Simulation summary

Si2CN4 (Aea2), +1% uniaxial strain along [010] | GFN1-xTB (tight binding) | mean electron mass: 1.58 electron masses
Mg4NiSTe4 (I-4) | mBEEF (remark: doubtful: it includes the strain energy of another functional's geometry) | energy of formation: -0.87 eV per atom
YInOS2 (P4/nmm) | PBEsol (remark: without LO-TO splitting) | top optical phonon: 526 cm⁻¹
Pt2Al (Pnma), +0.5% biaxial strain in the (100) plane | r2SCAN | volume: 14.7 Å³ per atom
Mo3Se4 (R-3m), on the lattice of Bi3Se4 | HSE06 | density of states within about 0.2 eV of the Fermi level: 0.549 states/eV per atom
tetragonal CHN, at 2 GPa | r2SCAN | calculated band gap: 6.88 eV
FeZn (P4/mmm) | RPA@PBEsol (remark: doubtful: it includes the strain energy of another functional's geometry) | energy of formation: -0.03 eV per atom
Co3Zn2B2 (Cmmm) | r2SCAN | calculated band gap: 0.00 eV
1T-NbS2 (P-3m1) | r2SCAN+D3(BJ) | volume: 19.2 Å³ per atom
Cs2K2HgSb2 (R-3m) | PET-MAD-S 1.6 (machine-learned potential) | volume: 50.5 Å³ per atom
TlCrIO6 (C2), spins up-up-down | r2SCAN | calculated band gap: 0.67 eV
TiAl3-type Pd3In (I4/mmm) | PET-OMat-S (machine-learned potential) | volume: 16.4 Å³ per atom